## uncovered (110) face of copper, surface Cu atom (bonded to 7 Cu, and to Si of the adsorbate; level with the adsorbate-free surface's top heavy atom; one of 2 alike) beside the adsorbed product of the step SiH2Cl2 → SiH2Cl* + Cl*, surface concentration Γ = 0.93 nm⁻²
r²SCAN on r²SCAN+rVV10 geometries results
remark: the product may have lower forms
Bader charge of Cu (ground state): 0.03 e
Bader charge of Cu (with the core hole, counting its charge): 0.48 e